1. IrK2Cl6 (Fm-3m, no. 225): r2SCAN+rVV10 magnetic moment per atom 0.11 μB per atom
2. CdCs2TeI2 (Imm2, no. 44): r2SCAN+rVV10 magnetic moment per atom 0.00 μB per atom
3. MoFeO4 (I4_1/a, no. 88): r2SCAN meta-GGA magnetic moment per atom 0.00 μB per atom
4. SnIrZr (P-62m, no. 189): r2SCAN meta-GGA magnetic moment per atom 0.00 μB per atom
5. CaSi2CN2 (Cm, no. 8): r2SCAN meta-GGA magnetic moment per atom 0.00 μB per atom
6. C2H5SBr (P2_1, no. 4): r2SCAN+D4 magnetic moment per atom 0.00 μB per atom
7. TiMoF6 (P21/c): r2SCAN meta-GGA (remark: the magnetic order is undecided) magnetic moment per atom 0.00 μB per atom
8. Li3SbS4 (P-43m, no. 215): DFT (PBE) magnetic moment per atom 0.00 μB per atom
9. PBr2Cl (P-1, no. 2): r2SCAN+D4 magnetic moment per atom 0.00 μB per atom
10. LuUAl4 (F-43m): DFT (PBE) magnetic moment per atom 0.00 μB per atom
11. Hf3Ir2Pt13Sn2 (P2/m): DFT (PBE) magnetic moment per atom 0.00 μB per atom
12. CrSO4 (C2/c, no. 15): DFT (PBE) magnetic moment per atom 0.00 μB per atom